rhombohedral Co3RhSi2 (space group No. 166) by r2SCAN => ρ 7.86 g/cc, decomposition energy ΔE_d (compound minus competing phases) 69 meV atom⁻¹, atomization energy per atom 5.21 eV/atom, electronic DOS g(E_F) 0.56 per eV per atom
rhombohedral GaSi2Sb (space group No. 166) by r2SCAN+rVV10 => ρ 4.29 g/cc, decomposition energy ΔE_d (compound minus competing phases) 144 meV atom⁻¹, atomization energy per atom 3.82 eV/atom, electronic DOS g(E_F) 0.04 per eV per atom
rhombohedral Sc2Sn3N4 (space group No. 160) by r2SCAN+rVV10 => ρ 6.28 g/cc, decomposition energy ΔE_d (compound minus competing phases) 80 meV atom⁻¹, atomization energy per atom 5.16 eV/atom, electronic DOS g(E_F) 0.13 per eV per atom
monoclinic MnFeF6 (space group No. 13) by r2SCAN+U => ρ 3.71 g/cc, decomposition energy ΔE_d (compound minus competing phases) 23 meV atom⁻¹
orthorhombic CaTcO3 (space group No. 62) by r2SCAN => ρ 5.33 g/cc, atomization energy per atom 5.81 eV/atom
monoclinic Co3Bi (space group No. 14) by r2SCAN+rVV10 => ρ 9.66 g/cc, decomposition energy ΔE_d (compound minus competing phases) 43 meV atom⁻¹, atomization energy per atom 4.34 eV/atom, electronic DOS g(E_F) 0.53 per eV per atom
monoclinic NbSbSe4 (space group No. 13) by r2SCAN+rVV10 => ρ 5.72 g/cc, decomposition energy ΔE_d (compound minus competing phases) 43 meV atom⁻¹, atomization energy per atom 3.99 eV/atom
trigonal W12Mo13N36 (space group No. 143), spin-paired calculation by r2SCAN => ρ 10.02 g/cc, atomization energy per atom 6.13 eV/atom, electronic DOS g(E_F) 0.043 per eV per atom